Calculated properties

* TiBe2La2O7 [P-42_1m, no. 113]: DFT-HSE06 volume 12.3 Å³/atom
* Ga2PSe [P3m1, no. 156]: DFT-r2SCAN electronic permittivity by r2SCAN 8.40
* InCdMgAsSe2 (11-20) [P3m1, no. 156]: DFT-r2SCAN ionization energy 5.73 eV
* Ga2InSe4 [P-3m1, no. 164]: r²SCAN+rVV10 lattice thermal conductivity along a at 300 K by the Boltzmann equation in r2SCAN 7.74 W/(m K), lattice thermal conductivity along b at 300 K by the Boltzmann equation in r2SCAN 7.74 W/(m K), lattice thermal conductivity along c at 300 K by the Boltzmann equation in r2SCAN 0.69 W/(m K), free path beyond which half of the heat is carried at 300 K by the Boltzmann equation in r2SCAN 59.3 nm, mean lattice thermal conductivity with one isotope of each element at 300 K by the Boltzmann equation in r2SCAN 5.49 W/(m K), share of the heat-carrying phonons' scattering that is by four-phonon collisions at 300 K by the Boltzmann equation in r2SCAN 9.0 %
* Cs2GeCl2F2 [Fmm2, no. 42]: r²SCAN+rVV10 shear modulus 7 GPa, Young's modulus 19 GPa
* In3Ru [P4_2/mnm, no. 136]: DD-RSH-CAM with spin-orbit coupling calculated excess of the least direct gap over the band gap by DD-RSH-CAM 0.54 eV
* InZnNS [R3m, no. 160]: DFT-HSE06 calculated least direct gap 0.85 eV
* Zn5Te4Se [P3m1]: r²SCAN+rVV10 formation energy -0.57 eV/atom
* NaLaCd2Te2S2 [R-3m], (0001) surface: r²SCAN+rVV10 (remark: may be polar) surface energy 0.87 J/m2
* TiZr3Zn4N8 (11-20) [P3m1, no. 156]: DFT-r2SCAN surface energy 1.83 J/m2
* Dy5Se6S [C2/m]: r²SCAN+rVV10 density 7.30 g/cm³, energy above competing phases 2 meV/atom, states at Fermi level 0.11 per eV per atom
* barium iodate (Ba(IO3)2) [C2, no. 5]: r²SCAN+rVV10 calculated band gap 4.12 eV
* InMg2B2 [P6_3/mmc, no. 194]: DFT-r2SCAN bulk modulus 90 GPa
* Hf3Ti7O20 [P21/c]: DFT-HSE06 calculated least direct gap 3.65 eV, calculated band gap with spin-orbit coupling 3.65 eV, density 6.00 g/cm³, energy above competing phases 49 meV/atom
* Ga2ZnGeAs4 [I-42m, no. 121]: HSE06+D3 formation energy -0.30 eV/atom
* ZnB2Se4 [I-4]: DFT-r2SCAN electronic permittivity by r2SCAN 7.22